First-principles data

(10-11)-oriented rhombohedral RhPt$_4$ surface in R-3m, film thickness 9.5 Å / r2SCAN / density of states within about 0.2 eV of the Fermi energy: 1.744 states/eV per atom
hexagonal LaRh$_6$Ge$_4$ in P-6m2, Si substitutional on Ge (9-fold site), 8.33% Si doping / GAM / density of states within about 0.4 eV of the Fermi energy: 0.425 states/eV per atom
(11-20)-oriented hexagonal Mo$_3$Ru$_2$Ni surface in P-6m2, film thickness 4.1 Å / r2SCAN / surface energy: 2.67 J/m²
(100)-oriented tetragonal CsNaHgTe$_2$ surface in I-4m2, film thickness 11.9 Å / PBEsol / ionization energy: 4.16 eV
tetragonal Pd$_4$Ag$_3$Te in I4/mmm / BEEF-vdW / density of states within about 0.4 eV of the Fermi energy: 0.439 states/eV per atom
Sr2Mn2SnO8 in C2/m, (110) surface, 5.2 Å film / r2SCAN / ionization energy: 4.61 eV
YFe6Si6 in P6/mmm, Ga substituting for Si (site 2 of 3), 1 in 18 / BEEF-vdW / density of states within about 0.4 eV of the Fermi energy: 0.823 states/eV per atom / spin polarization around the Fermi energy: -35.49 % / total spin magnetic moment of the cell: 24.19 Bohr magnetons / largest single-site spin moment (m$_{max}$): 1.489 Bohr magnetons
rhombohedral Li$_2$CaAg$_2$P$_2$ in R-3m / PBEsol / enthalpy of formation: -0.65 eV per atom
orthorhombic InS, Mg substitutional on In, substituted fraction x = 1/16 / PBEsol / a: 4.131 Å / b lattice parameter: 10.94 Å / c-axis lattice parameter: 3.930 Å / ⟨d⟩ from the doped site to its 4 NNs: 2.615 Å / atomic volume change ΔΩ/Ω$_0$: -3.736 %
trigonal TiHf$_2$S$_6$ in P-31m, two-dimensional structure, 2 layers thick / HSE06 / calculated direct band gap: 2.061 eV
(110)-oriented cubic MnRuCoSn surface in F-43m, film thickness 4.3 Å / N12 (remark: doubtful: it includes the strain energy of another functional's geometry) / surface energy: 1.89 J/m²
Y6ScAlN8 in R-3m, neutral N vacancy (site 1 of 4), 48-atom cell, from the pure elements / PET-MAD-S 1.6 (machine-learned potential) / formation energy: 3.94 eV